Computed values

Crystal; Symmetry; Method; Result
ZnF2 (zinc(II) fluoride); P4_2/nmc, #137; r²SCAN+SOC; "hole-band spin splitting 0.00 meV; spin-splitting coefficient αVB 0.00 eV Å; energy separation of the spin-split conduction bands 0.00 meV; spin-splitting strength α in the conduction band 0.00 eV Å"
Hf5Ru6In; Immm, #71; r2SCAN; "ħω_p 3.69 eV; square root of the mean-square Fermi velocity 6.45 ×10⁵ m/s; ρλ 24.1 ×10⁻¹⁶ Ω m²; lowest Drude plasma frequency 3.53 eV; maximum Drude plasma frequency 3.97 eV; resistivity × MFP along the best axis 21.0 ×10⁻¹⁶ Ω m²"
Li4SrP2; R-3m, #166; r2SCAN; "Vzz(Sr) -2.29 ×10²¹ V/m²; η of the EFG at Sr 0.00; magnitude of the Sr quadrupole coupling constant 16.9 MHz; highest-frequency Sr NQR line 2.82 MHz; Vzz(P) 1.28 ×10²¹ V/m²; η of the EFG at P 0.00"
BaSr2(BO3)2; C2/m, #12; r2SCAN; bulk modulus B 40.2 GPa
LiV2O4; R-3m, #166; r²SCAN+U; "solar absorptance αs (opaque) 81 %; luminous transmittance T_lum for a 10 nm thin film 97 %; mean ε2 over 800–2500 nm (interband only, no Drude term) 7.1"
Ca6IrZn; Amm2, #38; r2SCAN; "elastic constant C11 46.6 GPa; elastic constant C12 19.9 GPa; elastic constant C13 16.6 GPa; elastic constant C22 47.5 GPa; elastic constant C23 23.0 GPa; elastic constant C33 31.3 GPa"
YbNiC2; Amm2, #38; r2SCAN; "average partial charge on ytterbium by Bader partitioning 1.61 e; average partial charge on nickel by Bader partitioning 0.16 e; average partial charge on carbon by Bader partitioning -0.89 e"
MgTaF6; P-1; r2SCAN; "linear pressure coefficient of Eg 13.9 meV/GPa; calculated V(dE_g/dV) -0.17 eV; calculated volume deformation potential of the minimum direct band gap -0.24 eV; normalized volume derivative of the magnetic moment, (V/M)(dM/dV) 0.02; bulk modulus B 12.3 GPa"